transition-state theory on r²SCAN+rVV10 predicts that a single Sn adatom at an A step (with a square microfacet) of Cu(111) (remark: this method missed its lab check on barriers) has a rate per path of hopping along the step's foot (25 °C) of 2e+08 s⁻¹, a rate per path of hopping along the step's foot (100 °C) of 1.2e+09 s⁻¹, a rate per path of hopping along the step's foot (250 °C) of 1e+10 s⁻¹ and a rate per path of hopping along the step's foot (400 °C) of 3.3e+10 s⁻¹.
transition-state theory on r²SCAN+rVV10 with PBEsol's prefactor gives a single chromium adatom at the B-type step edge, with its triangular microfacet, on platinum (111) (remark: this method missed its lab check on barriers; the slab's magnetism may be an artefact) a rate per path of hopping along the step's foot (25 °C) of 130000 s⁻¹, a rate per path of hopping along the step's foot (100 °C) of 3.8e+06 s⁻¹, a rate per path of hopping along the step's foot (250 °C) of 1.7e+08 s⁻¹ and a rate per path of hopping along the step's foot (400 °C) of 1.4e+09 s⁻¹.
transition-state theory on RPBE with PBEsol's prefactor predicts that a single In atom adsorbed at an A-type, square-microfaceted step of Hf(0001) (remark: the same calculation in r2SCAN+rVV10 missed its lab check on barriers; the program warned about an electronic state; the slab's magnetism may be an artefact) has a rate per path of hopping along the step's foot (25 °C) of 5.7e+06 s⁻¹, a rate per path of hopping along the step's foot (100 °C) of 7.9e+07 s⁻¹, a rate per path of hopping along the step's foot (250 °C) of 1.6e+09 s⁻¹ and a rate per path of hopping along the step's foot (400 °C) of 8.4e+09 s⁻¹.
transition-state theory on PBEsol with r²SCAN+rVV10's prefactor gives a single Ni adatom at an A step (with a square microfacet) of Os(0001) (remark: the same calculation in r2SCAN+rVV10 missed its lab check on barriers) a rate per path of hopping along the step's foot (25 °C) of 0.00027 s⁻¹, a rate per path of hopping along the step's foot (100 °C) of 0.56 s⁻¹, a rate per path of hopping along the step's foot (250 °C) of 3500 s⁻¹ and a rate per path of hopping along the step's foot (400 °C) of 450000 s⁻¹.
transition-state theory on PBEsol gives a single manganese adatom at the B-type step edge, with its triangular microfacet, on palladium (111) (remark: the same calculation in r2SCAN+rVV10 missed its lab check on barriers) a rate per path of hopping along the step's foot (25 °C) of 6.8e+06 s⁻¹, a rate per path of hopping along the step's foot (100 °C) of 8.8e+07 s⁻¹, a rate per path of hopping along the step's foot (250 °C) of 1.6e+09 s⁻¹ and a rate per path of hopping along the step's foot (400 °C) of 8.2e+09 s⁻¹.
transition-state theory on PBEsol predicts that a single palladium adatom at the B-type step edge, with its triangular microfacet, on ruthenium (0001) (remark: the same calculation in r2SCAN+rVV10 missed its lab check on barriers) has a rate per path of hopping along the step's foot (25 °C) of 1300 s⁻¹, a rate per path of hopping along the step's foot (100 °C) of 86000 s⁻¹, a rate per path of hopping along the step's foot (250 °C) of 1e+07 s⁻¹ and a rate per path of hopping along the step's foot (400 °C) of 1.4e+08 s⁻¹.
transition-state theory on RPBE predicts that a single Co adatom at a close-packed step of Ni(100) (remark: the same calculation in r2SCAN+rVV10 missed its lab check on barriers) has a rate per path of hopping along the step's foot (25 °C) of 160000 s⁻¹, a rate per path of hopping along the step's foot (100 °C) of 5.1e+06 s⁻¹, a rate per path of hopping along the step's foot (250 °C) of 2.7e+08 s⁻¹ and a rate per path of hopping along the step's foot (400 °C) of 2.4e+09 s⁻¹.
transition-state theory on RPBE with PBEsol's prefactor predicts that a single Mo atom adsorbed at an A-type, square-microfaceted step of Zr(0001) (remark: the same calculation in r2SCAN+rVV10 missed its lab check on barriers; the slab's magnetism may be an artefact) has a rate per path of hopping along the step's foot (25 °C) of 0.011 s⁻¹, a rate per path of hopping along the step's foot (100 °C) of 9.1 s⁻¹, a rate per path of hopping along the step's foot (250 °C) of 20000 s⁻¹ and a rate per path of hopping along the step's foot (400 °C) of 1.4e+06 s⁻¹.
transition-state theory on PBEsol with r²SCAN+rVV10's prefactor predicts that a lone Zn adatom at a B-type step edge on the Zn(0001) surface (remark: the same calculation in r2SCAN+rVV10 missed its lab check on barriers) has a rate per path of hopping along the step's foot (25 °C) of 4.9e+07 s⁻¹, a rate per path of hopping along the step's foot (100 °C) of 4.3e+08 s⁻¹, a rate per path of hopping along the step's foot (250 °C) of 5.2e+09 s⁻¹ and a rate per path of hopping along the step's foot (400 °C) of 2.1e+10 s⁻¹.
transition-state theory on PBEsol with r²SCAN+rVV10's prefactor predicts that a single Al adatom at a B step (with a triangular microfacet), with Zn in every second site of its edge, of Al(111) (remark: the same calculation in r2SCAN+rVV10 missed its lab check on barriers; the adatom is metastable, as it's lower once it enters or rearranges the surface; the added element's arrangement is assumed) has a rate per path of hopping along the step's foot (25 °C) of 1.3e+06 s⁻¹, a rate per path of hopping along the step's foot (100 °C) of 2.5e+07 s⁻¹, a rate per path of hopping along the step's foot (250 °C) of 7.6e+08 s⁻¹ and a rate per path of hopping along the step's foot (400 °C) of 5e+09 s⁻¹.
transition-state theory on RPBE with r²SCAN+rVV10's prefactor gives a single chromium adatom at the B-type step edge, with its triangular microfacet, on gold (111) (remark: the same calculation in r2SCAN+rVV10 missed its lab check on barriers) a rate per path of hopping along the step's foot (25 °C) of 6.3e+07 s⁻¹, a rate per path of hopping along the step's foot (100 °C) of 5.2e+08 s⁻¹, a rate per path of hopping along the step's foot (250 °C) of 5.8e+09 s⁻¹ and a rate per path of hopping along the step's foot (400 °C) of 2.2e+10 s⁻¹.
transition-state theory on PBEsol with r²SCAN+rVV10's prefactor gives a single Sb atom adsorbed at an A-type, square-microfaceted step of Ir(111) (remark: the same calculation in r2SCAN+rVV10 missed its lab check on barriers) a rate per path of hopping along the step's foot (25 °C) of 1.5 s⁻¹, a rate per path of hopping along the step's foot (100 °C) of 450 s⁻¹, a rate per path of hopping along the step's foot (250 °C) of 300000 s⁻¹ and a rate per path of hopping along the step's foot (400 °C) of 1.1e+07 s⁻¹.
transition-state theory on PBEsol with r²SCAN+rVV10's prefactor gives a single tungsten adatom at the B-type step edge, with its triangular microfacet, on magnesium (0001) (remark: the same calculation in r2SCAN+rVV10 missed its lab check on barriers; the adatom is metastable, as it's lower once it enters or rearranges the surface; functionals disagree on its spin; the prefactor is assumed, and may be tenfold off; only a scale, as the barrier is under 3 kT) a rate per path of hopping along the step's foot (250 °C) of 1.3e+11 s⁻¹ and a rate per path of hopping along the step's foot (400 °C) of 2.1e+11 s⁻¹.
transition-state theory on PBEsol predicts that a single Ni adatom at a close-packed step of V(110) (remark: the same calculation in r2SCAN+rVV10 missed its lab check on barriers; the adatom is metastable, as it's lower once it enters or rearranges the surface) has a rate per path of hopping along the step's foot (25 °C) of 2.4e+06 s⁻¹, a rate per path of hopping along the step's foot (100 °C) of 3.9e+07 s⁻¹, a rate per path of hopping along the step's foot (250 °C) of 9.4e+08 s⁻¹ and a rate per path of hopping along the step's foot (400 °C) of 5.5e+09 s⁻¹.
transition-state theory on r²SCAN+rVV10 gives a single iridium adatom at the B-type step edge, with its triangular microfacet, on rhenium (0001) (remark: this method missed its lab check on barriers) a rate per path of hopping along the step's foot (25 °C) of 0.041 s⁻¹, a rate per path of hopping along the step's foot (100 °C) of 21 s⁻¹, a rate per path of hopping along the step's foot (250 °C) of 26000 s⁻¹ and a rate per path of hopping along the step's foot (400 °C) of 1.3e+06 s⁻¹.
transition-state theory on PBEsol gives a single Au adatom at a close-packed step of Nb(110) (remark: the same calculation in r2SCAN+rVV10 missed its lab check on barriers) a rate per path of hopping along the step's foot (25 °C) of 250000 s⁻¹, a rate per path of hopping along the step's foot (100 °C) of 5.7e+06 s⁻¹, a rate per path of hopping along the step's foot (250 °C) of 2e+08 s⁻¹ and a rate per path of hopping along the step's foot (400 °C) of 1.5e+09 s⁻¹.